Computed values

We ran r2SCAN+SOC on tetragonal Mn₃Ge (remark: not the ground state; doubtful) and found that its density of states within about 0.2 eV of the Fermi level is 0.673 states/eV per atom, its largest spin moment on one atom is 3.291 μB and its largest orbital moment on one atom, in size is 0.004 μB. When it is measured, the ordered moment is 1.9 μB (D0_22, for Mn, 298 K, composition Mn3.4Ge, site II). We ran HSE on TiMo5 [Cmmm] and found that its density of states within about 0.2 eV of the Fermi level is 0.375 states/eV per atom. When MnFeS₂ [P-4m2] is calculated with rVV10+SOC, the density of states within about 0.2 eV of the Fermi level is 1.160 states/eV per atom, the largest spin moment on one atom is 0.978 μB and the largest orbital moment on one atom, in size is 0.025 μB. We ran r²SCAN on FeCo4Mn [P6/mmm] (-1.2% uniaxial strain along [0001]) (remark: doubtful) and found that its density of states within about 0.2 eV of the Fermi level is 0.809 states/eV per atom, its spin polarisation near the Fermi level is -46.18 %, its largest spin moment on one atom is 3.843 μB, its energy relative to the unstrained cell is 0.481 meV/atom and its uniaxial stress, positive in tension is -2.194 GPa. When AuSb [P2₁/m] is calculated with GGA-PBEsol, the density of states within about 0.2 eV of the Fermi level is 0.422 states/eV per atom, the mean Fermi velocity is 10.59 10⁵ m/s, the Drude plasma energy (mean over directions) is 8.350 eV and the resistivity times mean free path, ρλ (mean over directions) is 8.531 10⁻¹⁶ Ω m². When FeAgO₄ [I-4] is calculated with PBEsol+SOC, the density of states within about 0.2 eV of the Fermi level is 0.557 states/eV per atom, the largest spin moment on one atom is 0.710 μB and the largest orbital moment on one atom, in size is 0.015 μB. We ran DFT-LDA on MgAgIn [F-43m] and found that its density of states within about 0.2 eV of the Fermi level is 0.390 states/eV per atom, its mean Fermi velocity is 11.13 10⁵ m/s, its shear modulus (Hill average) is 18.95 GPa, its Young's modulus (Hill average) is 51.96 GPa, its elastic constant C11 is 89.95 GPa and its elastic constant C12 is 55.55 GPa. We ran optPBE-vdW on TaNb₃AsBi₃ [Pmm2] and found that its density of states within about 0.2 eV of the Fermi level is 0.308 states/eV per atom. We ran OFR2 on InPbSb [P6₃mc] (remark: doubtful) and found that its density of states within about 0.2 eV of the Fermi level is 0.351 states/eV per atom. When ScNi5 [F-43m] is calculated with rSCAN, the density of states within about 0.2 eV of the Fermi level is 1.317 states/eV per atom. When SrAl₄ [I4/mmm] is calculated with WC (remark: doubtful), the density of states within about 0.2 eV of the Fermi level is 0.243 states/eV per atom. When Mo2CuNi [Pmm2] is calculated with optB86b-vdW, the density of states within about 0.2 eV of the Fermi level is 0.827 states/eV per atom and the mean Fermi velocity is 3.048 10⁵ m/s.